DFT results

| Compound | Space group | Case | Functional | Remark | Result |
|---|---|---|---|---|---|
| an extra K atom in borosilicate glass with four B to 15 Si | - | charge +1, Fermi level at mid-gap, mean over cells' lowest sites | DFT (r2SCAN) | not checked against measurements; the glass is a bond-switching model | solution energy relative to bulk K -2.40 eV; dissolution energy with respect to a free K atom -3.25 eV |
| oxygen-substituted layered hexagonal Ga₀.₇₅Sc₀.₂₅N, held flat, with O on 6.25% of anion sites and charge-compensating vacancies on 2.08% of cation sites | - | relaxed lattice parameters and positions (zero stress), one Ga₃₅Sc₁₂N₄₅O₃ SQS, no configurational averaging | DFT (PBEsol) | not checked against measurements | a-axis lattice constant 3.419 Å; c 4.555 Å |
| loss of one O atom from adsorbed HCHO to the surface, forming CH₂* and O*, on Si-terminated WSi₂(112) in the tetragonal phase | - | - | optB88-vdW//rev-vdW-DF2 | not checked against measurements; the surface itself rearranges | energy of reaction with all species adsorbed separately -0.89 eV |
| free-standing monolayer 2H-WS₂ with P replacing S next to a vacancy of S in the opposite S plane | - | - | r2SCAN+rVV10 | not checked against measurements | pairing energy (neutral defects, positive if bound) 0.12 eV |
| gaseous VMe | - | name: methylvanadium | ωB97M-V//ωB97X-D3(BJ) | - | V 4s character of the excess-electron orbital in the relaxed anion 68 %; V 3d character of the excess-electron orbital in the relaxed anion 5 %; share of the attached electron's orbital in the relaxed anion not accounted for by the isolated atoms' occupied shells 21 %; RMS radius of the excess-electron orbital in the relaxed anion 2.9 Å |
| OH-terminated α-cristobalite SiO₂(101), 4.9 single SiOH/nm² | - | reaction O-MoCl3(OH)* + H2O → O-MoCl2(OH)2* + HCl (co-reactant's ligand exchange; following O-H* + MoCl5 → O-MoCl4* + HCl and then O-MoCl4* + H2O → O-MoCl3(OH)* + HCl; the grafted Mo is bonded to one O of the surface), lateral cell area of 1.63 nm² | transition-state theory on HSE06-D3(BJ)//r2SCAN+rVV10 | r2SCAN+rVV10 missed its lab check on barriers; the products lie above the transition state | log10 of the rate constant in s⁻¹ from the adsorbed state at 400 °C 5.6 |
| slab model of the orthorhombic Pca21 HfO₂ (111) surface (free-standing, 5 cation layers) | - | polar axis: c, biaxial strain: +1.5%, adsorbates: none | r2SCAN+rVV10 | not checked against measurements | average M–O_2c bond length on the positive polar face 2.02 Å; mean Bader partial charge on oxygen atoms bridging 2 cations at the face toward which the polarization points -1.29 e; average M–O_3c bond length on the positive polar face 2.15 Å; mean Bader partial charge on oxygen atoms bridging 3 cations at the face toward which the polarization points -1.34 e; average M–O_4c bond length on the positive polar face 2.19 Å; mean Bader partial charge on oxygen atoms bridging 4 cations at the face toward which the polarization points -1.35 e |
| zinc-blende InP | F-43m | Sb on In's site, charge 0, atom: P with 3 In at 2.57 Å and 1 Sb at 2.65 Å, 2.7 Å from the defect | HSE06 ΔSCF on r2SCAN geometries | such values missed their lab check, which had only other elements; one k-point can split like atoms by about 0.3 eV | P 2p core-level shift relative to the perfect crystal -0.11 eV |
| aqueous conversion of [Fe(H2PO2)(H2O)5]²⁺ (octahedral, sextet, ligand bound by 1 O) to [Fe(H2PO2)(H2O)6]²⁺ (pentagonal bipyramidal, sextet, ligand bound by 1 O) | - | balanced by liquid water; ligand, in any protonation state: hypophosphite | r2SCAN-D4/SMD//B3LYP-D4 with no outer waters | not checked against measurements | standard Gibbs free energy change at 25 °C 30.9 kJ/mol |
| aqueous deprotonation reaction [GaF₂(H₂O)₄]⁺ → [GaF₂(OH)(H₂O)₃] + H⁺ | - | - | ωB97M-V/C-PCM//B3LYP-D4 with no outer waters and a literature proton hydration energy | the same calculation in ωB97M-V/SMD missed its lab check | −log K_a at 25 °C 1.7 |
| extra Ru atom in PSG with P:Si = 1:8 | - | charge state +1, averaged over cells | DFT (r2SCAN) | the glass is a bond-switching model | atoms-in-molecules charge of Ru in the pre-migration state 0.80 e; total spin moment at the initial state (IS) of the hop 3 μ_B; distance from Ru to its nearest atom at the start of migration 2.16 Å; elastic strain energy of the glass network at the start of migration 0.36 eV |
| amorphous In-Ga-Zn oxide (In:Ga:Zn = 1:1:4) | - | O atom (of a hydroxyl; neighbours Zn at 2.03 Å (which has 4 O), Zn at 2.05 Å (4 O), Zn at 2.10 Å (4 O); H at 1.003 Å; 1.0 Å from the defect) at interstitial H (charge -1; as a hydroxyl; nearest metals Zn at 2.5 Å, Zn at 2.5 Å, Zn at 2.5 Å, Zn at 2.6 Å and Zn at 3.1 Å) | HSE06 on r2SCAN geometries | such values missed their lab check; a learned potential made the glass; metals trap two of the electrons, and in HSE06 such forms are almost never as stable as charge +1 | ¹⁷O QCC (C_Q) -4.02 MHz; asymmetry η_Q of the quadrupole coupling tensor 0.47 |
| inelastic electron–SnH₂I collision yielding the anion I⁻ and a SnH₂⁺ cation made of loosely bound fragments in the gas phase | - | - | r2SCAN-D4//ωB97X-D3(BJ) | not checked against measurements | thermodynamic energy threshold E_thr at 0 K 6.73 eV |
| CH₃CHCH₃ on Al-terminated Al₃Ti(110) | - | - | RPBE//rev-vdW-DF2 | the same calculation in rev-vdW-DF2 missed its lab check | ΔE_form (ref. CH₄(g) and H₂(g)) 2.58 eV |
| Al/Rh-terminated RhAl(110) with one Rh atom 2.3 Å below the surface replaced by Sn | - | - | rev-vdW-DF2 | metastable, as a structure with a displaced host atom lies over 1 eV lower | height of the tin atom over the uppermost atoms of the pristine surface -1.94 Å; off-centre displacement of the tin atom 0.32 Å; d_min(Sn–Rh) 2.72 Å; d_min(Sn–Al) 2.73 Å; Bader net atomic charge Q(Sn) -0.20 e; maximum host-atom displacement 0.50 Å |
| pristine Ru(0001) | - | ordered monolayer of the thiol C2H6S (R-SH → RS* + ½ H2, R = ethyl), coverage 3.97 molecules nm⁻², 1 per surface cell | rev-vdW-DF2 | this kind of calculation missed its lab check | monolayer thickness d between the uppermost atoms of the uncoated substrate and of the molecules, neglecting H 3.7 Å |
| gaseous TiCpH⁻ | - | anion of: (cyclopentadienyl)hydridotitanium | ωB97M-V//ωB97X-D3(BJ) | a ground state's spin is unsure; more diffuse functions might bind the anion more | multiplicity of the most stable spin state 4 |
| amorphous In-Ga oxide (In:Ga = 1:1) | - | nearest metal to an H on metal at interstitial H (charge -1) | LAK ΔSCF on r2SCAN geometries | not checked against measurements; a learned potential made the glass; some sites include a lasting rearrangement of the glass; most sites probably have a lower form | 1-standard-deviation spread of the Ga 2p XPS chemical shift over the 10 sites at which that atom is gallium 0.18 eV; 1-standard-deviation spread of the In 3d XPS chemical shift over the 6 sites at which that atom is indium 0.35 eV |
| Ge | #227 | Pt substituting for Ge at an undissociated screw dislocation, Burgers vector 1/2⟨110⟩, line along ⟨110⟩, core structure: glide set, reconstructed with a double period, one defect per 16.1 Å of line | DFT (r2SCAN) | - | d_NN(Pt), bulk, q = 0 2.4 Å; Löwdin charge of Pt in the bulk, charge state 0 0.40 e; V_rel in bulk (charge state 0) -1.4 Å3 |
| wurtzite Al₀.₇₅Sc₀.₂₅N:Si with 6.25% cation-site substitution and 2.08% of cation sites vacant for charge compensation | - | (0001) growth plane, -2% biaxial strain, disorder represented by a single quasi-random Al₃₂Sc₁₂Si₃N₄₈ supercell | DFT (PBEsol) | not checked against measurements | c-axis longitudinal speed of sound under open-circuit conditions 9.29 km/s |
| interstitial molecular O₂ in amorphous indium zinc oxide (In:Zn = 1:1) | - | at a site beside a void where it rests at charge 0 as a triplet O2 molecule, with O bonded to Zn at 2.39 Å, and O bonded to Zn at 2.46 Å, Fermi level at the conduction band minimum, against O2 gas | HISS | a learned potential made the glass; not checked against measurements, and a related check on crystals missed; without dispersion; one site in one model | formation energy at charge 0 1.43 eV; formation energy at charge -1 0.30 eV |
| gaseous BOI⁻ | - | doublet, anion of: iodooxoboron | ωB97X-D3(BJ) | - | B-O internuclear distance 1.230 Å; B-I internuclear distance 2.504 Å; θ_I-B-O 131 ° |
| adlayer of acac on the Al/Ni-terminated NiAl(110) surface | - | 0.94 nm² cell, acac: acetylacetonate | RPBE//rev-vdW-DF2 | not checked against measurements; the surface itself rearranges; at best metastable in rev-vdW-DF2; may be far too high, as forms that rebuild the surface were set aside | adsorbate formation energy, averaged over all adsorbates at 5.3/nm², with respect to CH₄(g), H₂O(g) and H₂(g) 7.79 eV |
| single gas-phase pair of neutral Nb and Lu atoms | - | energies in the center-of-mass system, collision at zero impact parameter, lowest state found | scalar-relativistic PBE0 | not checked against measurements | internuclear separation at closest approach for E = 1 eV 1.904 Å; internuclear separation at closest approach for E = 3 eV 1.799 Å; internuclear separation at closest approach for E = 10 eV 1.615 Å; internuclear separation at closest approach for E = 30 eV 1.410 Å; internuclear separation at closest approach for E = 100 eV 1.155 Å; internuclear separation at closest approach for E = 300 eV 0.929 Å |
| Mo₂N(001) slab (β phase, Mo/N termination) with CH₃CC adsorbed | - | - | rev-vdW-DF2 | - | smallest bond length between C of the adsorbate and Mo of the surface 2.15 Å; maximum C–C bond distance in the adsorbate 1.49 Å; d_C–H of the adsorbed species 1.10 Å |
| Ca-Zr co-doped wurtzite AlN with 8.33% Ca and 8.33% Zr on the cation sites | - | relaxed lattice parameters and positions (zero stress), one Al₄₀Ca₄Zr₄N₄₈ SQS, no configurational averaging | r2SCAN+rVV10 | - | c-axis longitudinal speed of sound under open-circuit conditions 9.53 km/s |
| a-InGaZnO (In:Ga:Zn = 1:3:2) | - | Zn atom (bonded to 4 O; 3.80 Å from the defect) at an O vacancy (charge +2; the missing O was bonded to 1 In, 1 Ga and 1 Zn; nearest metals Zn at 2.4 Å, In at 2.5 Å, Ga at 2.8 Å, Zn at 3.1 Å and Zn at 3.3 Å) | DFT (r2SCAN) | such values missed their lab check; a learned potential made the glass | ⁶⁷Zn NMR quadrupolar coupling parameter C_Q -16.9 MHz; asymmetry η_Q of the quadrupole coupling tensor 0.27 |
| non-crystalline InGaZnO₄ formed by cooling at 3 kelvin per picosecond | - | H atom (neighbours Zn at 1.70 Å (which has 4 O), Zn at 1.83 Å (5 O); nearest O at 2.48 and 2.57 Å) at interstitial H (charge 0; as H on metal; nearest metals Zn at 1.7 Å, Zn at 1.8 Å, Ga at 2.9 Å, Zn at 3.4 Å and Zn at 3.5 Å) | HSE06 on r2SCAN geometries | a learned potential made the glass; this form is never the stable one in HSE06 | ¹H isotropic hyperfine parameter a 779 MHz; smallest-magnitude eigenvalue of the ¹H hyperfine matrix 778 MHz; principal ¹H hyperfine coupling constant of intermediate magnitude 779 MHz; strongest principal hyperfine coupling to the hydrogen-1 nucleus 782 MHz |
| bare Cu(111) surface | - | reaction [C4H9S]* + AlMe3 → Me* + [C4H9S]AlMe2 (AlMe3 = trimethylaluminium) at a full inhibitor layer of butanethiol (bound by BuSH → C4H9S* + ½ H2; 6.1 per nm²), less one molecule per cell,, slab cell with a surface area of 1.48 nm² | optB88-vdW//r2SCAN+rVV10 | not checked against measurements | transition-state energy relative to the separated reactants 0.71 eV; activation energy from the adsorbed state 1.29 eV; final-state energy with products adsorbed, relative to reactants at infinite separation 0.10 eV; E(separated products) − E(separated reactants) 0.95 eV |
| AlH(NH₂)₂⁺ → NH₂⁺ + AlH(NH₂) (gas phase) | - | - | ωB97M-V//ωB97X-D3(BJ) | not checked against measurements | dissociation energy (T = 0 K) 6.60 eV |
| Pca2_1 HfO₂:Ta with 12.5% Ta and 3.12% charge-compensating vacancies, both on the cation sublattice | - | no applied stress, one quasirandom Hf₂₇Ta₄O₆₄ supercell, single-domain homogeneous reversal by way of the T phase (P4_2/nmc) | r2SCAN+rVV10 | this method missed its lab check; the tetragonal structure is distorted; real films switch at far lower fields | intrinsic coercive field from max. dE/dP along the path, forward switching 14.9 MV/cm; E_c (intrinsic, max. path slope, backward) 12.6 MV/cm |
| pseudomorphic Ag on Al(110) | - | - | RPBE | the same calculation in r2SCAN+rVV10 missed its lab check on wetting | energy cost per film atom of growing monolayer 1 from strain-free bulk metal (negative when wetting is favoured) -0.27 eV; ΔE_f (ML 2) per atom vs. unstrained bulk metal 0.08 eV; ΔE_f (ML 3) per atom vs. unstrained bulk metal 0.01 eV; change in surface free energy from the first ML at 0 K, with the metal chemical potential set to the bulk metal -0.37 J/m^2; E_b per atom at 1 ML vs. free atoms (positive = bound) 2.28 eV; energy per film atom to move the first monolayer from on top of the substrate to just below its top layer 0.25 eV |